With r2SCAN+D4, we obtain for 1T-SiTe2 a largest principal value of the plasma frequency tensor of 3.98 eV, a resistivity–mean free path product of 23.7 10⁻¹⁶ Ω m², a minimum ρλ over the transport axes of 17.1 10⁻¹⁶ Ω m² and a resistivity–mean free path product along the least favorable axis of 103.2 10⁻¹⁶ Ω m². Calculations on C49 HfSi2 in Cmcm with r2SCAN+rVV10 yield a largest principal value of the plasma frequency tensor of 4.66 eV. Calculations on Ba3CdGa in Cmcm, #63 with r2SCAN+rVV10 yield a largest principal value of the plasma frequency tensor of 3.14 eV. With r2SCAN+rVV10, we obtain for YCu2Ge2 in I4/mmm, #139 a largest principal value of the plasma frequency tensor of 4.92 eV and a largest minus smallest principal plasma frequency of 0.51 eV. Calculations on Ba3ZnGa in Cmcm, #63 with r2SCAN+rVV10 yield a largest principal value of the plasma frequency tensor of 3.26 eV. With r2SCAN+D4, we obtain for ZrGeTe in P4/nmm, #129 a largest principal value of the plasma frequency tensor of 3.94 eV, a resistivity–mean free path product of 34.5 10⁻¹⁶ Ω m², a minimum ρλ over the transport axes of 25.1 10⁻¹⁶ Ω m² and a resistivity–mean free path product along the least favorable axis of 138.8 10⁻¹⁶ Ω m².